First-principles data

Within HSE06-D3(BJ)//r²SCAN+rVV10 with a CCSD(T) cluster correction, the etch step (*N)SiF3 + Cl(g) → *N• + SiClF3(g) (Cl• breaking the last Si-N back bond, from the Si side; once the site has reacted with 2 HF) on β-Si3N4(0001) with 6.0 F and 6.0 NH per nm² (1.50 nm² cell) (remark: this method missed its lab check on barriers; semilocal DFT tends to lower or remove radicals' barriers) is found to have a reverse barrier (from the adsorbed products) of 0.58 eV.